First-principles data

ordered GeS0.25Se0.75, 2D slab | DFT (PBEsol) | ionization energy 4.36 eV
Ba2GeNAs (P21/m), (010) surface, 8.4 Å film | HSE06 hybrid DFT | ionization energy 3.07 eV
ordered Cd0.6Hg0.4Se (R3m, no. 160), (11-20) surface plane, 8.6 Å film | r2SCAN meta-GGA | ionization energy 5.79 eV
Cu2SnSSe2 (Cmc21), (110) surface, 17.6 Å film | r2SCAN meta-GGA | ionization energy 5.18 eV
Al2 As3 Ga1 (Pmn21, no. 31), (100) surface plane, 4.0 Å film | r2SCAN+SOC | ionization energy 5.77 eV
C6 Fe1 N6 Sn2 (P-3, no. 147), 2D slab, 2 layers | HSE06+D3 (remark: doubtful: the cell isn't fully relaxed) | ionization energy 6.37 eV
YBiO3 (R-3), (10-11) surface, 9.8 Å film | DFT-LDA | ionization energy 5.85 eV
Rb2O, (10-10) film, about 14 Å thick, with Cs for the outermost Rb | r2SCAN meta-GGA | ionization energy 1.82 eV
NdB3O6 (C2/c), (010) surface, 8.0 Å film | DFT (PBEsol) | ionization energy 5.92 eV
Cs2BaCd2Se4 (C2/m), (010) surface, 6.7 Å film | HISS+SOC | ionization energy 4.00 eV
CdAlSbS (R3m), (11-20) surface, 10.6 Å film | PBEsol+D3(BJ) | ionization energy 5.12 eV
ThPo2Br2 (C2/m), (001) surface, 13.5 Å film | HSEsol | ionization energy 5.11 eV